Calculated properties

Within optB88-vdW//r2SCAN+rVV10, bis(ethylcyclopentadienyl)ruthenium adsorbed on a full inhibitor layer of aniline (bound by aniline → C6H6N* + ½ H2; 5.4 per nm²) on bare Cu(111) (1.48 nm² cell) (remark: not checked against measurements) is found to have a non-dissociative adsorption energy (negative if bound) of -0.63 eV.